First-principles data

IrTe6Br3 in R-3c, gap: HSE06, wavelength: 589, thickness: 500 by an independent-particle absorption spectrum with spin-orbit coupling (PBE, with HSE06's shift) → calculated height of the onset of absorption above the band gap with spin-orbit coupling 0.28 eV, spread of the onset of absorption between polarisations with spin-orbit coupling 0.05 eV, absorption coefficient at 589 nm with spin-orbit coupling 16.54 per μm, limiting solar efficiency of a film 500 nm thick with spin-orbit coupling 23.3 %, refractive index at 589 nm with spin-orbit coupling 4.74, birefringence at 589 nm with spin-orbit coupling 0.669
Mg2ZrI6 in P3m1, gap: HSE06, wavelength: 589, thickness: 500 by an independent-particle absorption spectrum with spin-orbit coupling (PBE, with HSE06's shift) → calculated height of the onset of absorption above the band gap with spin-orbit coupling 0.00 eV, spread of the onset of absorption between polarisations with spin-orbit coupling 0.89 eV, absorption coefficient at 589 nm with spin-orbit coupling 19.16 per μm, limiting solar efficiency of a film 500 nm thick with spin-orbit coupling 32.4 %, refractive index at 589 nm with spin-orbit coupling 1.87, birefringence at 589 nm with spin-orbit coupling 0.852